* siloxane-bridged α-quartz SiO2(0001), bare, surface Si atom (bonded to 4 O, and to O of the adsorbate; 0.3 Å below the adsorbate-free surface's top heavy atom) beside intact adsorbed AlMe2(OiPr), coverage 0.70 per nm²: r2SCAN ΔSCF on r2SCAN+rVV10 geometries (remark: its lab check passed, but had no case like this) binding energy E_b of the silicon 2p3/2 level with respect to the vacuum level of the surface without adsorbates (calibrated to one measured line) 109.08 eV, Si 2p3/2 relative binding energy (substrate line set to zero) 0.10 eV, Si 2p3/2 core-level shift excluding final-state screening, relative to the same line of the substrate 0.31 eV, final-state contribution to the Si 2p3/2 core-level shift relative to the substrate peak -0.21 eV